Calculated properties

Crystal & Space group & System & Functional & Remark & Result \\
\hline
calcium silver tin sulfide (CaAg2SnS4) & I-42m & conduction electrons & HSE06 with spin–orbit coupling & - & Seebeck coefficient S at T = 600 K and doping concentration 1e+18 cm⁻³ -422 μV/K; Seebeck coefficient S at T = 600 K and doping concentration 1e+19 cm⁻³ -230 μV/K; Seebeck coefficient S at T = 600 K and doping concentration 1e+20 cm⁻³ -82 μV/K \\
RbMgBO3 & P213 & holes & r2SCAN with spin–orbit coupling & The holes are so heavy that they may hop rather than move in bands, which the calculation assumes & Seebeck coefficient S at T = 600 K and doping concentration 1e+18 cm⁻³ 814 μV/K; Seebeck coefficient S at T = 600 K and doping concentration 1e+19 cm⁻³ 615 μV/K; Seebeck coefficient S at T = 600 K and doping concentration 1e+20 cm⁻³ 416 μV/K; Seebeck coefficient S at T = 600 K and doping concentration 1e+21 cm⁻³ 213 μV/K \\
silver gallium telluride (AgGa5Te8) & C2 & hole carriers & r2SCAN with spin–orbit coupling & The undoped crystal's own electrons and holes change the coefficient by 10 μV/K or more up to 10¹⁸ per cm³ at 300 K, up to 10¹⁹ at 600 K and up to 10²⁰ at 900 K, and the second set's often at heavier doping and lower temperature too. Those values, of which some even have their sign reversed, hang on the gap, and on giving electrons and holes the same relaxation time. r2SCAN usually makes a gap too narrow. HSE06 gives these bands a gap of 0.56 eV & Seebeck coefficient S at T = 600 K and doping concentration 1e+18 cm⁻³ -76 μV/K; Seebeck coefficient S at T = 600 K and doping concentration 1e+19 cm⁻³ 271 μV/K; Seebeck coefficient S at T = 600 K and doping concentration 1e+20 cm⁻³ 198 μV/K; Seebeck coefficient S at T = 600 K and doping concentration 1e+21 cm⁻³ 60 μV/K \\
MgCd4Te5 & I-4m2 & electrons & HSE06 with spin–orbit coupling & - & Seebeck coefficient S at T = 600 K and doping concentration 1e+18 cm⁻³ -315 μV/K; Seebeck coefficient S at T = 600 K and doping concentration 1e+19 cm⁻³ -140 μV/K; Seebeck coefficient S at T = 600 K and doping concentration 1e+20 cm⁻³ -41 μV/K \\
PdSeO4 & C2/c & hole carriers & HSE06 with spin–orbit coupling & - & Seebeck coefficient S at T = 600 K and doping concentration 1e+18 cm⁻³ 795 μV/K; Seebeck coefficient S at T = 600 K and doping concentration 1e+19 cm⁻³ 597 μV/K; Seebeck coefficient S at T = 600 K and doping concentration 1e+20 cm⁻³ 399 μV/K; Seebeck coefficient S at T = 600 K and doping concentration 1e+21 cm⁻³ 202 μV/K \\
lead telluride (PbTe) & P63/mmc & hole carriers & r2SCAN with spin–orbit coupling & The undoped crystal's own electrons and holes change the coefficient by 10 μV/K or more up to 10²⁰ per cm³ at 300 K, up to 10²¹ at 600 K and up to 10²¹ at 900 K, and the second set's often at heavier doping and lower temperature too. Those values hang on the overlap, and on giving electrons and holes the same relaxation time. r2SCAN can close a real gap. HSE06 gives these bands no gap & Seebeck coefficient S at T = 600 K and doping concentration 1e+18 cm⁻³ 8 μV/K; Seebeck coefficient S at T = 600 K and doping concentration 1e+19 cm⁻³ 15 μV/K; Seebeck coefficient S at T = 600 K and doping concentration 1e+20 cm⁻³ 73 μV/K; Seebeck coefficient S at T = 600 K and doping concentration 1e+21 cm⁻³ 116 μV/K \\
Sr3SnSe4 & Pmm2 & holes & r2SCAN with spin–orbit coupling & The undoped crystal's own electrons and holes change the coefficient by 10 μV/K or more up to 10¹⁸ per cm³ at 900 K, and the second set's often at heavier doping and lower temperature too. Those values hang on the gap, and on giving electrons and holes the same relaxation time. r2SCAN usually makes a gap too narrow. HSE06 gives these bands a gap of 0.98 eV & Seebeck coefficient S at T = 600 K and doping concentration 1e+18 cm⁻³ 489 μV/K; Seebeck coefficient S at T = 600 K and doping concentration 1e+19 cm⁻³ 294 μV/K; Seebeck coefficient S at T = 600 K and doping concentration 1e+20 cm⁻³ 124 μV/K \\
cubic perovskite NdAlO3 & - & conduction electrons & HSE06 hybrid DFT & - & Seebeck coefficient S at T = 600 K and doping concentration 1e+18 cm⁻³ -528 μV/K; Seebeck coefficient S at T = 600 K and doping concentration 1e+19 cm⁻³ -331 μV/K; Seebeck coefficient S at T = 600 K and doping concentration 1e+20 cm⁻³ -150 μV/K \\
zinc indium gallium oxide (ZnInGaO4) & Cmcm & hole carriers & HSE06 with spin–orbit coupling & - & Seebeck coefficient S at T = 600 K and doping concentration 1e+18 cm⁻³ 782 μV/K; Seebeck coefficient S at T = 600 K and doping concentration 1e+19 cm⁻³ 583 μV/K; Seebeck coefficient S at T = 600 K and doping concentration 1e+20 cm⁻³ 386 μV/K; Seebeck coefficient S at T = 600 K and doping concentration 1e+21 cm⁻³ 194 μV/K \\
SrTaSbO6 & P-31c & electrons & HSE06 with spin–orbit coupling & - & Seebeck coefficient S at T = 600 K and doping concentration 1e+18 cm⁻³ -634 μV/K; Seebeck coefficient S at T = 600 K and doping concentration 1e+19 cm⁻³ -435 μV/K; Seebeck coefficient S at T = 600 K and doping concentration 1e+20 cm⁻³ -237 μV/K; Seebeck coefficient S at T = 600 K and doping concentration 1e+21 cm⁻³ -58 μV/K \\
Ho-Cu-Pb compound HoCuPb & P63mc & hole carriers & HSE06 hybrid DFT & - & Seebeck coefficient S at T = 600 K and doping concentration 1e+18 cm⁻³ -19 μV/K; Seebeck coefficient S at T = 600 K and doping concentration 1e+19 cm⁻³ -19 μV/K; Seebeck coefficient S at T = 600 K and doping concentration 1e+20 cm⁻³ -19 μV/K; Seebeck coefficient S at T = 600 K and doping concentration 1e+21 cm⁻³ 4 μV/K \\
zirconium ruthenium carbide (ZrRu3C) & Pm-3m & conduction electrons & HSE06 with spin–orbit coupling & - & Seebeck coefficient S at T = 600 K and doping concentration 1e+18 cm⁻³ 0 μV/K; Seebeck coefficient S at T = 600 K and doping concentration 1e+19 cm⁻³ 0 μV/K; Seebeck coefficient S at T = 600 K and doping concentration 1e+20 cm⁻³ 0 μV/K; Seebeck coefficient S at T = 600 K and doping concentration 1e+21 cm⁻³ -1 μV/K \\
orthorhombic LaGaO3 & Pnma & electrons & r2SCAN with spin–orbit coupling & - & Seebeck coefficient S at T = 600 K and doping concentration 1e+18 cm⁻³ -488 μV/K; Seebeck coefficient S at T = 600 K and doping concentration 1e+19 cm⁻³ -293 μV/K; Seebeck coefficient S at T = 600 K and doping concentration 1e+20 cm⁻³ -120 μV/K \\
ZnIn2Se3S & P1 & conduction electrons & HSE06 with spin–orbit coupling & - & Seebeck coefficient S at T = 600 K and doping concentration 1e+18 cm⁻³ -359 μV/K; Seebeck coefficient S at T = 600 K and doping concentration 1e+19 cm⁻³ -175 μV/K; Seebeck coefficient S at T = 600 K and doping concentration 1e+20 cm⁻³ -55 μV/K \\
Ca4GeS5 & I4 & hole carriers & r2SCAN with spin–orbit coupling & - & Seebeck coefficient S at T = 600 K and doping concentration 1e+18 cm⁻³ 686 μV/K; Seebeck coefficient S at T = 600 K and doping concentration 1e+19 cm⁻³ 488 μV/K; Seebeck coefficient S at T = 600 K and doping concentration 1e+20 cm⁻³ 289 μV/K; Seebeck coefficient S at T = 600 K and doping concentration 1e+21 cm⁻³ 84 μV/K \\
barium platinum germanide (BaPtGe) & P213 & conduction electrons & r2SCAN with spin–orbit coupling & The undoped crystal's own electrons and holes change the coefficient by 10 μV/K or more up to 10²¹ per cm³ at 300 K, up to 10²¹ at 600 K and up to 10²¹ at 900 K, and the second set's often at heavier doping and lower temperature too. Those values, of which some even have their sign reversed, hang on the overlap, and on giving electrons and holes the same relaxation time. HSE06 gives these bands no gap & Seebeck coefficient S at T = 600 K and doping concentration 1e+18 cm⁻³ 11 μV/K; Seebeck coefficient S at T = 600 K and doping concentration 1e+19 cm⁻³ 11 μV/K; Seebeck coefficient S at T = 600 K and doping concentration 1e+20 cm⁻³ 10 μV/K; Seebeck coefficient S at T = 600 K and doping concentration 1e+21 cm⁻³ 7 μV/K \\
Sr6CaZr(BO3)6 & R-3 & hole carriers & r2SCAN with spin–orbit coupling & The holes are so heavy that they may hop rather than move in bands, which the calculation assumes & Seebeck coefficient S at T = 600 K and doping concentration 1e+18 cm⁻³ 812 μV/K; Seebeck coefficient S at T = 600 K and doping concentration 1e+19 cm⁻³ 614 μV/K; Seebeck coefficient S at T = 600 K and doping concentration 1e+20 cm⁻³ 415 μV/K; Seebeck coefficient S at T = 600 K and doping concentration 1e+21 cm⁻³ 216 μV/K \\
strontium gallium selenide (SrGa2Se4) & Cccm & hole carriers & HSE06 with spin–orbit coupling & - & Seebeck coefficient S at T = 600 K and doping concentration 1e+18 cm⁻³ 681 μV/K; Seebeck coefficient S at T = 600 K and doping concentration 1e+19 cm⁻³ 483 μV/K; Seebeck coefficient S at T = 600 K and doping concentration 1e+20 cm⁻³ 287 μV/K; Seebeck coefficient S at T = 600 K and doping concentration 1e+21 cm⁻³ 105 μV/K \\
LiGe2N3 & Cmc21 & electrons & HSE06 with spin–orbit coupling & - & Seebeck coefficient S at T = 600 K and doping concentration 1e+18 cm⁻³ -436 μV/K; Seebeck coefficient S at T = 600 K and doping concentration 1e+19 cm⁻³ -243 μV/K; Seebeck coefficient S at T = 600 K and doping concentration 1e+20 cm⁻³ -87 μV/K \\
α-HgS & - & conduction electrons & r2SCAN with spin–orbit coupling & - & Seebeck coefficient S at T = 600 K and doping concentration 1e+18 cm⁻³ -514 μV/K; Seebeck coefficient S at T = 600 K and doping concentration 1e+19 cm⁻³ -317 μV/K; Seebeck coefficient S at T = 600 K and doping concentration 1e+20 cm⁻³ -140 μV/K; Seebeck coefficient S at T = 600 K and doping concentration 1e+21 cm⁻³ -64 μV/K \\
Sr2ZnAsN & P21/m & hole carriers & HSE06 with spin–orbit coupling & - & Seebeck coefficient S at T = 600 K and doping concentration 1e+18 cm⁻³ 536 μV/K; Seebeck coefficient S at T = 600 K and doping concentration 1e+19 cm⁻³ 341 μV/K; Seebeck coefficient S at T = 600 K and doping concentration 1e+20 cm⁻³ 163 μV/K; Seebeck coefficient S at T = 600 K and doping concentration 1e+21 cm⁻³ 32 μV/K \\
BaGe7P12 & R-3 & conduction electrons & HSE06 with spin–orbit coupling & - & Seebeck coefficient S at T = 600 K and doping concentration 1e+18 cm⁻³ -709 μV/K; Seebeck coefficient S at T = 600 K and doping concentration 1e+19 cm⁻³ -510 μV/K; Seebeck coefficient S at T = 600 K and doping concentration 1e+20 cm⁻³ -312 μV/K; Seebeck coefficient S at T = 600 K and doping concentration 1e+21 cm⁻³ -113 μV/K \\
Ba3YB9O18 & P63/m & holes & HSE06 with spin–orbit coupling & The holes are so heavy that they may hop rather than move in bands, which the calculation assumes & Seebeck coefficient S at T = 600 K and doping concentration 1e+18 cm⁻³ 754 μV/K; Seebeck coefficient S at T = 600 K and doping concentration 1e+19 cm⁻³ 556 μV/K; Seebeck coefficient S at T = 600 K and doping concentration 1e+20 cm⁻³ 357 μV/K; Seebeck coefficient S at T = 600 K and doping concentration 1e+21 cm⁻³ 156 μV/K \\
Zn(AsF6)F & Imma & conduction electrons & HSE06 with spin–orbit coupling & - & Seebeck coefficient S at T = 600 K and doping concentration 1e+18 cm⁻³ -534 μV/K; Seebeck coefficient S at T = 600 K and doping concentration 1e+19 cm⁻³ -338 μV/K; Seebeck coefficient S at T = 600 K and doping concentration 1e+20 cm⁻³ -156 μV/K; Seebeck coefficient S at T = 600 K and doping concentration 1e+21 cm⁻³ -44 μV/K \\